First-principles data

Calculations on a freestanding HfO₂ membrane with (100) faces and 6 cation layers, derived from the polar oIII polymorph (Pca2_1) (uncapped clean surfaces, c-axis polar) with r2SCAN on r2SCAN+rVV10 geometries (remark: not checked against measurements; it may have no barrier to the lower form; only metastable) yield a γ_surf (mean of both faces) of 1.70 J m-2, a ΔE vs. bulk monoclinic (P21/c) of 508.9 meV per cation and a magnitude of the vacuum-level step across the film of 0.00 eV.
Calculations on an unsupported 8-cation-layer Hf₀.₅Zr₀.₅O₂ (112) slab cleaved from the tetragonal P42/nmc phase (indexed with a = 3.6 Å, b = 3.6 Å, c = 5.2 Å, alternating Hf/Zr layers, coverage of 1 HCl per 37 Å² surface cell on each side) with r2SCAN+rVV10 (remark: not checked against measurements; it may have no barrier to the lower form; only metastable) yield a γ_surf (mean of both faces, relative to the crystal and free HCl at 0 K) of 0.79 J m-2, an energy with respect to the bulk monoclinic (P21/c) phase and isolated HCl at 0 K of 321.8 meV per cation and a ΔE above the lowest-energy configuration found for the same film of 69 meV per cation.
Calculations on a freestanding ZrO₂ membrane with (100) faces and 3 cation layers, derived from the polar oIII polymorph (Pca2_1) (uncapped clean surfaces, c-axis polar) with one-shot HSE06 on r2SCAN+rVV10 orbitals and geometries (remark: not checked against measurements; it may have no barrier to the lower form; only metastable) yield a γ_surf (mean of both faces) of 1.77 J m-2 and a ΔE vs. bulk monoclinic (P21/c) of 1010.0 meV per cation.
With r2SCAN on r2SCAN+rVV10 geometries, we obtain for a free-standing θ-Al₂O₃(010) slab (C2/m) with 9 cation layers (Miller indices referred to a 11.8 × 2.9 × 5.6 Å cell, clean surface) (remark: not checked against measurements) a γ_surf (mean of both faces) of 1.91 J m-2 and an energy with respect to the bulk α phase (corundum structure, space group R-3c) of 479.6 meV per cation.
With DFT-PBEsol, we obtain for the (597) surface of NiSi2 (fluorite structure, unreconstructed, terrace ending in a whole Si-Ni-Si layer, vicinal to (111), lowest-energy edge termination in PBEsol at midway chemical potentials, whose least coordinated atom is Si with 5 neighbours, stoichiometric) (remark: not checked against measurements) a γ_surf of 1.39 J m-2.
With r2SCAN+rVV10, we obtain for a freestanding TiO₂ thin film with (110) surfaces and 4 cation layers derived from the orthorhombic α-PbO₂-type structure (Pbcn) (indices for (a, b, c) = (4.5, 5.5, 4.9) Å, 3 H₂O(ads) per 35 Å² on each side) (remark: this method missed its lab check) a γ_surf (mean of both faces, relative to the crystal and free H2O at 0 K) of -0.34 J m-2 and a reaction energy per H₂O taken up by the bare film (negative if exothermic) of -1.252 eV.
Calculations on a free-standing fluorite (Fm-3m) CeO₂(100) slab with 6 cation layers (surface peroxide formed by adding 1 O to each face of the 29 Å² cell) with r2SCAN on r2SCAN+rVV10 geometries (remark: not checked against measurements) yield a γ_surf (mean of both faces, relative to the crystal and free O2 at 0 K) of 1.50 J m-2, an energy with respect to fluorite-type bulk (Fm-3m) and isolated O₂ molecules at 0 K of 459.3 meV per cation, a chemisorption energy per O from O₂ as a peroxo species on the bare film (negative when favoured) of -0.320 eV and a magnitude of the vacuum-level step across the film of 0.00 eV.
Calculations on a free-standing 4-cation-layer film of hexagonal P-3m1 La₂O₃ with (10-10) faces (planes indexed in a 3.9 × 3.9 × 6.1 Å lattice, (2×1) surface mesh, loading of 2 HF/48 Å² on each face) with LDA on r2SCAN+rVV10 geometries (remark: not checked against measurements) yield a γ_surf (mean of both faces, relative to the crystal and free HF at 0 K) of -0.46 J m-2 and a ΔE with bulk hexagonal (P-3m1) and free HF at 0 K as references of -172.5 meV per cation.
With one-shot HSE06 on r2SCAN+rVV10 orbitals and geometries, we obtain for an unsupported (0001) nanosheet of 6 cation layers taken from the wurtzite polymorph of ZnO (P6_3mc) (2×2 slab, positive and negative faces covered with OH⁻ and H⁺, respectively, at 2 per 36 Å² each) (remark: not checked against measurements) a γ_surf (mean of both faces, relative to the crystal and free H2O at 0 K) of 0.45 J m-2 and a total energy minus the energies of bulk wurtzite (B4, P63mc) and isolated H₂O at 0 K of 83.6 meV per cation.
Calculations on an unsupported ultrathin film of alpha-phase Ga₂O₃ (corundum, R-3c) consisting of 10 cation layers parallel to (10-10) (Miller indices referred to a 5.0 × 5.0 × 13.4 Å cell, clean surface) with r2SCAN on r2SCAN+rVV10 geometries (remark: not checked against measurements) yield a γ_surf (mean of both faces) of 1.77 J m-2, an energy with respect to the bulk β phase (space group C2/m) of 398.7 meV per cation, a parent-phase energy relative to β (C2/m) of 28.6 meV per cation and a magnitude of the vacuum-level step across the film of 0.00 eV.
With RPBE on rescaled PBEsol geometries, we obtain for the cubic Pt (354) surface (space group Fm-3m) (off-cut from (111), not reconstructed) (remark: not checked against measurements) a γ_surf of 1.39 J m-2. Experiment gives Pt (Fm-3m) a mean surface energy of 2.28 J/m² (at the melting point).
Calculations on the (3 -1 1) surface of Co (space group Fm-3m) (unreconstructed, vicinal to (100)) with RPBE on rescaled PBEsol geometries (remark: not checked against measurements) yield a γ_surf of 2.23 J m-2.